Computed values

| crystal | symmetry | theory | mean atomic volume [Å3/atom] |
|---|---|---|---|
| SbNbN2Cl2 | R3m | r2SCAN+rVV10 | 18 |
| FeMo4S8 | F-43m | PET-OMat-S (machine-learned potential) | 18 |